Computed values

Within r2SCAN+rVV10, C20H14SSe (space group P-1) is found to have a field gradient Vzz (Se) of -66.9 ×10²¹ V/m², a field gradient's asymmetry (Se) of 0.52, a field gradient Vzz (S) of -26.2 ×10²¹ V/m², a field gradient's asymmetry (S) of 0.69, a quadrupole coupling size (S) of 43.9 MHz and a highest NQR line (S) of 23.6 MHz.
Within r²SCAN, Ni3Y2 (space group Immm) is found to have a field gradient Vzz (Y) of -4.79 ×10²¹ V/m² and a field gradient's asymmetry (Y) of 0.95.
Within r²SCAN, CoNiBa2N2 (space group Pmmm) is found to have a field gradient Vzz (Ba) of -25.4 ×10²¹ V/m², a field gradient's asymmetry (Ba) of 0.01, a quadrupole coupling size (Ba) of 145 MHz, a highest NQR line (Ba) of 72.5 MHz, a field gradient Vzz (Ni) of -1.14 ×10²¹ V/m² and a field gradient's asymmetry (Ni) of 0.93.
Pb3AgZr5 (space group P63/mcm) was studied in r²SCAN, where its field gradient Vzz (Ag) equals -1.00 ×10²¹ V/m², its field gradient's asymmetry (Ag) equals 0.00, its field gradient Vzz (Pb) equals 10.8 ×10²¹ V/m² and its field gradient's asymmetry (Pb) equals 0.87.
Within r2SCAN+rVV10, TlCrGeTe3 (space group P21/m) is found to have a field gradient Vzz (Tl) of 8.81 ×10²¹ V/m², a field gradient's asymmetry (Tl) of 0.84, a field gradient Vzz (Cr) of 0.66 ×10²¹ V/m², a field gradient's asymmetry (Cr) of 0.34, a quadrupole coupling size (Cr) of 2.38 MHz and a highest NQR line (Cr) of 1.21 MHz.
Within r2SCAN+rVV10, Pr6Cs4C2I13 (space group I41/amd) is found to have a field gradient Vzz (Cs) of 3.04 ×10²¹ V/m², a field gradient's asymmetry (Cs) of 0.90, a quadrupole coupling size (Cs) of 0.252 MHz, a highest NQR line (Cs) of 0.049 MHz, a field gradient Vzz (C) of -2.81 ×10²¹ V/m² and a field gradient's asymmetry (C) of 0.03.
RhBaNaH6 (space group F-43m) was studied in r²SCAN, where its field gradient Vzz (Na) equals 0.00 ×10²¹ V/m², its field gradient Vzz (Ba) equals 0.00 ×10²¹ V/m², its field gradient Vzz (Rh) equals 0.00 ×10²¹ V/m², its field gradient Vzz (H) equals 1.00 ×10²¹ V/m², its field gradient's asymmetry (H) equals 0.21 and its quadrupole coupling size (H) equals 0.069 MHz.
C12H13CsO9 (space group P-1) was studied in r2SCAN+rVV10, where its field gradient Vzz (Cs) equals -8.55 ×10²¹ V/m², its field gradient's asymmetry (Cs) equals 0.99, its quadrupole coupling size (Cs) equals 0.709 MHz and its highest NQR line (Cs) equals 0.136 MHz.
Within r2SCAN+rVV10, La6Sb5Se (space group C2/m) is found to have a field gradient Vzz (Se) of 0.16 ×10²¹ V/m² and a field gradient's asymmetry (Se) of 0.84.
Within r2SCAN+rVV10, SnTl2S3 (space group C2/m) is found to have a field gradient Vzz (Sn) of -7.47 ×10²¹ V/m² and a field gradient's asymmetry (Sn) of 0.95.
Within r²SCAN, Np2AgLi3S6 (space group C2/m) is found to have a field gradient Vzz (Ag) of 2.95 ×10²¹ V/m² and a field gradient's asymmetry (Ag) of 0.16.
Ir3Ca2Ge5 (space group Ibam) was studied in r²SCAN, where its field gradient Vzz (Ca) equals 0.72 ×10²¹ V/m², its field gradient's asymmetry (Ca) equals 0.25, its quadrupole coupling size (Ca) equals 0.712 MHz and its highest NQR line (Ca) equals 0.152 MHz.